Computed values

K2AuBr3Cl [Amm2] by GGA-PBEsol → bulk modulus 13 GPa
AgCuTlInTe4 [I-4] by GGA-PBEsol → bulk modulus 45 GPa
SrLa3Zn2 [P4/mmm] by HSE03+SOC → electronic density of states near the Fermi level (within about 0.2 eV) 1.105 states/eV per atom
LiTiPtTl [F4̄3m] by GGA-PBEsol → second-order elastic constant C44 77.57 GPa, Poisson's ratio (Hill) 0.338, longitudinal wave velocity of the polycrystalline aggregate 4.068 km s⁻¹, isotropic aggregate V_S 2.012 km s⁻¹, Debye temperature from elastic constants 267.0 K
MgGa₂Se₄ (magnesium gallium selenide) [I4̄] by HSE (remark: without LO-TO splitting) → highest Γ-point phonon frequency 284 cm-1
TiVPd₂Si₄ [P4/mmm] by LAK → computed E_gap 0.00 eV
La2AsO2 [I4/mmm] by r²SCAN → electronic density of states near the Fermi level (within about 0.2 eV) 0.209 states/eV per atom, G_H 28.10 GPa, Hill Young's modulus E_H 74.16 GPa, second-order elastic constant C11 125.3 GPa, second-order elastic constant C12 56.50 GPa, second-order elastic constant C13 36.40 GPa
PtRh [Pmmn] by GGA-PBEsol → room-temperature resistivity 8.5 μΩ·cm
Al₂TeSe₄ [I4/m], (001) in-plane biaxial strain of +2%, no out-of-plane cell relaxation by DFT-LDA → computed direct band gap 1.802 eV
Pd₂CuIn [P4/mmm] by revTPSS → electronic density of states near the Fermi level (within about 0.2 eV) 0.239 states/eV per atom, average Fermi velocity 6.513 10⁵ m/s
ScPdCuGe₂ [I4̄m2], (001) in-plane biaxial strain of -3.6%, no out-of-plane cell relaxation by SevenNet-l3i5 (machine-learned potential) → lowest optical-branch frequency at the BZ center (negative for an imaginary mode) 77.37 cm-1
ordered InP₀.₈Sb₀.₂ [R3m] by GFN1-xTB (tight binding) → volume 27.9 Å³/atom
YZr₂N₃ [P3̄m1] by r2SCAN+SOC → computed E_gap 0.00 eV
La₂PtZnSi₂ [P6̄m2] by GGA-PBEsol → ΔH_f -0.89 eV per atom
ordered Hf₂In₀.₅Ga₀.₅ [C2/m] by HSE → ΔH_f -0.28 eV per atom
YHfGe [P4/nmm] by PET-OMat-S (machine-learned potential) → volume 22.8 Å³/atom
CsNaLiAs [R3m] by B3PW91 → computed direct band gap 1.029 eV
Bi₃Tl₃Se₂STe₃ [Cm] by r²SCAN → directional harmonic mean hole mass ⟨1/m_h*⟩⁻¹ 0.229 m0
SrB₂HfO₆ [R3̄c] by GGA-PBEsol → ΔH_f -3.01 eV per atom
α-copper indium diselenide, +0.8% (110) biaxial strain by PET-OMat-S (machine-learned potential) → lowest optical-branch frequency at the BZ center (negative for an imaginary mode) 54.95 cm-1
La₂PdZnAs₂O₂ [P4̄m2], under uniaxial strain of +1.6% in the [100] direction by HSE → volume 18.9 Å³/atom
RbScO2 [I-42d], on the lattice of RbAlO2 by HSE → average nearest-neighbor distance 2.088 Å, mean distance d_avg of the 4 nearest atoms from the Sc site 1.918 Å
Ba4SrO5 [I4/m], +3.38% shear strain between [110] and [001] by r²SCAN → computed E_gap 2.53 eV
K₂HgSe [Fm3̄m] by vdW-DF2 → ΔH_f -1.05 eV per atom